Compound  Space group  Case  Method  Remark  Result  observed
NiCu3Ag2  P-3m1  +2% uniaxial strain along [0001], other dimensions held  HSE06 hybrid DFT  without LO-TO splitting  highest zone-center phonon 238 cm⁻¹  -
hexagonal BiCuO2  P6_3/mmc  -  DFT-LDA  -  elastic constant C33 216.8 GPa; elastic constant C44 6.76 GPa; Poisson's ratio (Hill average) 0.425  -
2H-YCuO2  P6_3/mmc  (0001) in-plane biaxial strain of +1%  MACE-MPA-0 (machine-learned potential)  -  volume 16.1 Å³ per atom  -
wurtzite aluminum phosphide  -  P = 6 GPa  PET-MAD-S 1.6 (machine-learned potential)  -  mean lattice thermal conductivity at 300 K 126.5 W/(m K); lattice thermal conductivity across the c axis at 300 K 128.2 W/(m K); lattice thermal conductivity along the c axis at 300 K 123.0 W/(m K); mean lattice thermal conductivity at 300 K with a single isotope of each element 126.5 W/(m K)  AlP (cubic, F-43m) at ambient pressure: thermal conductivity 92 W/(m K); AlP (zincblende, F-43m) at ambient pressure: thermal conductivity 90 W/(m K) (298 K)
monoclinic lithium peroxide (LiO)  C2/m  P = 6 GPa  DFT (PBEsol)  -  lowest optical phonon at the zone centre (negative if imaginary) 192.0 cm⁻¹; mean lattice thermal conductivity at 300 K 14.67 W/(m K); mean lattice thermal conductivity at 300 K with a single isotope of each element 14.80 W/(m K)  -
rhombohedral PdInAu2Sn2  R3m  -  MACE-MPA-0 (machine-learned potential)  -  bulk modulus 62 GPa  -
cubic ScTiNi4  F-43m  -  HSE03  -  density of states within about 0.2 eV of the Fermi level 0.654 states/eV per atom  -
LaSc2In2N5  Imm2  -  DFT (PBEsol)  doubtful  mean electronic relative permittivity 10.49; long-wavelength refractive index (mean over directions) 3.239  -
orthorhombic HgCd3O4  Pmmm  uniaxial strain ε = +3% along [010]  PET-OMat-S (machine-learned potential)  -  volume 14.1 Å³ per atom  -
tetragonal FeNiCu2  I-4m2  -  EAM (force field)  -  shear modulus (Hill average) 51.56 GPa; Young's modulus (Hill average) 136.9 GPa; elastic constant C11 163.3 GPa; elastic constant C12 113.4 GPa; elastic constant C13 119.4 GPa; elastic constant C33 161.2 GPa  -
trigonal Ti2Ru  P-3m1  -  DFT (PBEsol)  without LO-TO splitting  highest zone-center phonon 291 cm⁻¹  -
tetragonal RhPtCu4  P4/mmm  -  PET-OMAD-S (machine-learned potential)  -  formation energy -0.01 eV per atom  -
cubic ZrAgIn  F-43m  -  HSEsol  -  lowest optical phonon at the zone centre (negative if imaginary) 159.4 cm⁻¹  -
rhombohedral Mg2SSe  R-3m  (0001) in-plane biaxial strain of -1%  MACE-MPA-0 (machine-learned potential)  -  energy relative to the unstrained cell 1.816 meV/atom; mean in-plane stress, positive in tension -1.544 GPa  -
CsCl-type InLa  Pm-3m  -  HSE06 hybrid DFT  -  calculated band gap 0.00 eV  -
hexagonal Zr4InSnN2  P-6m2  -  HSE06 hybrid DFT  without LO-TO splitting  highest zone-center phonon 527 cm⁻¹  -